DFT results

| formula | symmetry | case | method | remark | result |
|---|---|---|---|---|---|
| Cd3BeS2Te2 | R3m | - | PET-OMAD-S (machine-learned potential) | - | bulk modulus 52 GPa |
| Ti2InN | R3m | - | optB88-vdW | - | density of states within about 0.2 eV of the Fermi level 0.603 states/eV per atom; mean Fermi velocity 2.484 10⁵ m/s |
| CaPt5 | P6/mmm | on the lattice of CePt5 | WC | - | density of states within about 0.2 eV of the Fermi level 0.603 states/eV per atom |
| Ir3Au | R-3m | under biaxial strain of +1% in the (0001) plane | GGA-PBEsol | - | lowest optical phonon at the zone centre (negative if imaginary) 63.46 cm⁻¹ |
| TaVTi4Ga2 | I4/mmm | keeping the TaVMn4Ga2 lattice | r²SCAN | without LO-TO splitting | top optical phonon 346 cm-1 |
| GaAl7N4Sb4 | R3m | - | SOGGA11 | doubtful: it includes the strain energy of another functional's geometry | energy of formation -0.51 eV/atom |
| Mg2In2O5 | R3m | -1.5% axial strain in the [0001] direction | GGA-PBEsol | - | lowest optical phonon at the zone centre (negative if imaginary) 63.56 cm⁻¹; mean electronic relative permittivity 4.114; long-wavelength refractive index (mean over directions) 2.028; birefringence (extraordinary less ordinary index) -0.061 |
| CaBi2S4 | C2/m | - | r²SCAN | - | volume 28.6 Å³/atom |